SiMe3(OMe) adsorbed on bare θ-TaN(0001), ending in Ta, not dissociated, surface concentration 1.12E14 cm-2
functional: rev-vdW-DF2
remark: the surface is metastable, as it has a lower form; at best metastable, as a reacted form is lower in r2SCAN+rVV10
closest bonding distance of adsorbate O to surface Ta: 2.29 Å